When rhombohedral MgGa2SiO6 in R3, No. 146 is calculated with r2SCAN0, the theoretical Eg (direct) is 6.961 eV and the median energy of optical excitations is 14.89 eV.

When monoclinic ordered RbTe0.75Se0.25 in Pm, No. 6 (+3% biaxial strain in the (001) plane, other dimensions held) is calculated with hybrid DFT (HSE06), the theoretical Eg (direct) is 1.851 eV, the hole effective mass mh* harmonically averaged over directions is 0.761 m_e, the strain energy is 4.657 meV/atom and the average in-plane stress (σxx + σyy)/2 (tensile > 0) is 0.592 GPa.